With HSE06 on r2SCAN geometries, we obtain for an O atom (neighbours Ga at 1.84 Å (which has 3 O), In at 2.14 Å (5 O), In at 2.17 Å (5 O); 2.83 Å from the defect) at interstitial H (charge -1; as H on metal; nearest metals Ga at 1.6 Å, Zn at 2.1 Å, Ga at 3.2 Å, Zn at 3.4 Å and In at 3.7 Å) in low-density amorphous InGaZnO4 (4.75 g/cm³) (remark: such values missed their lab check; a learned potential made the glass; usually not the lowest form at this charge; the sign means little, as η is near 1) a ¹⁷O quadrupole coupling constant (C_Q) of 4.48 MHz and a η (EFG) of 0.80.